CuBrCl in Cmc2₁, no. 36
functional: DFT-HSE06
theoretical smallest direct band-gap energy Eg,dir: 2.43 eV